## Fe3Pt4Cu2 (C2/m)
r2SCAN meta-GGA results
sizes of spin moments (with spin-orbit coupling, Pt): 0.33 μB
net spin moment (with spin-orbit coupling): 10.85 μB per formula unit

## EuAu₃(CN)₆·3H₂O (No. 193)
r2SCAN+rVV10 results
sizes of spin moments (with spin-orbit coupling, Eu): 6.12 μB
net spin moment (with spin-orbit coupling): 6.23 μB per formula unit

## GdTa7O19 (P-6c2)
r2SCAN meta-GGA results
sizes of spin moments (with spin-orbit coupling, Gd): 6.87 μB
net spin moment (with spin-orbit coupling): 6.97 μB per formula unit

## Sr₂MnSnSe₅ (No. 36)
r2SCAN+rVV10 results
sizes of spin moments (with spin-orbit coupling, Mn): 4.15 μB

## W₂Mn₃Co (No. 166)
r2SCAN meta-GGA results
sizes of spin moments (with spin-orbit coupling, Co): 0.57 μB
net spin moment (with spin-orbit coupling): 2.15 μB per formula unit

## Cs₂TlMnCl₆ (No. 225)
r2SCAN+U+rVV10 results
sizes of spin moments (with spin-orbit coupling, Mn): 4.27 μB

## HgFe₂Cl₈ (No. 12)
r2SCAN+U+rVV10 results
sizes of spin moments (with spin-orbit coupling, Fe): 3.85 μB
sizes of spin moments (with spin-orbit coupling, Cl): 0.14 μB

## Bi₂NiTcO₆ (No. 14)
r2SCAN+U results
sizes of spin moments (with spin-orbit coupling, Ni): 1.68 μB
sizes of spin moments (with spin-orbit coupling, Tc): 1.65 μB
net spin moment (with spin-orbit coupling): 0.98 μB per formula unit